The reaction [C2H3O2]* + Mo(cht)(CO)3 → [C2H3O2]Mo(cht)(CO)2* + CO (Mo(cht)(CO)3 = tricarbonyl(cycloheptatriene)molybdenum) at a full inhibitor layer of acetic acid (bound by AcOH + OH* → C2H3O2* + H2O; 5.4 per nm²), less one molecule per cell, on OH-terminated amorphous Al2O3 (7.2 OH nm⁻²) (1.11 nm² cell, gas at 10 Pa) was studied in transition-state theory on r2SCAN+rVV10 (remark: not checked against measurements; from a constrained structure, not a true saddle; one patch of a glass that a learned potential made; the reference layer relaxed to a lower form; the slab has a lower form; with estimated vibrations), where its Arrhenius activation energy of the reaction from the adsorbed state (250 °C) equals 1.74 eV, its log10 of the prefactor of the reaction from the adsorbed state in s⁻¹ (250 °C) equals 11.8, its log10 of the rate constant of the reaction from the adsorbed state in s⁻¹ (250 °C) equals -5.0, its log10 of the reverse rate constant in s⁻¹ (250 °C) equals 6.6 and its log10 of the reaction probability per collision (250 °C) equals -15.6.